{"compound": "ZnSiP", "space_group": "Cm", "method": "r2SCAN+rVV10", "imaginary dielectric function ε2 (interband only) at 3 eV": 8.8, "imaginary dielectric function ε2 (interband only) at 5 eV": 18}
{"compound": "Ag2CuPO4", "space_group": "P1", "method": "r²SCAN", "effective hole mass at 20 degrees from the direction perpendicular to the a–c plane [m_e]": 1.8, "effective mass of holes at 44° to the ab-plane normal [m_e]": 4.0, "hole effective mass at 26° from the a axis [m_e]": 7.3}
{"compound": "La2OCl3", "space_group": "C2/m", "method": "r2SCAN+rVV10", "electron effective mass [m_e]": 5.60}
{"compound": "LiEu3(SO4)4", "space_group": "Pm", "method": "r²SCAN", "distance between the nearest sulfur and oxygen atoms [Å]": 1.45, "distance between the nearest lithium and oxygen atoms [Å]": 2.02, "distance between the nearest europium and oxygen atoms [Å]": 2.40}
{"compound": "Pm3Sm5N8", "space_group": "R-3m", "method": "r2SCAN shifted to the HSE06 gap", "remark": "4f levels left out", "calculated absorption onset relative to the band gap [eV]": 0.10, "direct absorption onset at α = 10 μm⁻¹ [eV]": 0.84, "linear absorption coefficient (direct transitions, 589 nm) [per μm]": 24, "ideal PCE at 0.5 μm absorber thickness (direct transitions only) [%]": 19.8}
{"compound": "Sc2MgPd4Al", "space_group": "P4/mmm", "method": "r²SCAN", "magnitude of CQ(Pd) [MHz]": 35.3, "highest pure quadrupole resonance frequency of palladium [MHz]": 9.75, "principal component of the electric field gradient at the aluminum site [×10²¹ V/m²]": 0.11, "EFG asymmetry parameter η at the Al site": 0.00, "magnitude of CQ(Al) [MHz]": 0.395, "highest pure quadrupole resonance frequency of aluminum [MHz]": 0.118}
{"compound": "CoSbSe3", "space_group": "Pnma", "method": "r2SCAN+rVV10", "magnitude of CQ(Sb) [MHz]": 251, "highest pure quadrupole resonance frequency of antimony [MHz]": 74.6}
{"compound": "Rb3LaY2S6", "space_group": "C2/m", "method": "r2SCAN+rVV10", "mean atomic volume [Å³/atom]": 28}